Computed values

Crystal  Space group  Theory  Result
B2 Mn5 V1 W2  P4/mbm, tetragonal  r2SCAN meta-GGA  states at Fermi level with spin-orbit coupling 0.49 per eV per atom; cohesive energy with spin-orbit coupling 4.99 eV/atom
Hf6 N1  P-31m, trigonal  r2SCAN meta-GGA  states at Fermi level with spin-orbit coupling 0.66 per eV per atom; cohesive energy with spin-orbit coupling 6.45 eV/atom
Si1 W1  P4/nmm, tetragonal  r2SCAN meta-GGA  states at Fermi level with spin-orbit coupling 0.18 per eV per atom; cohesive energy with spin-orbit coupling 6.34 eV/atom
B1 Ge2 Ir2 Sr2  C2/m, monoclinic  r2SCAN meta-GGA  states at Fermi level with spin-orbit coupling 0.29 per eV per atom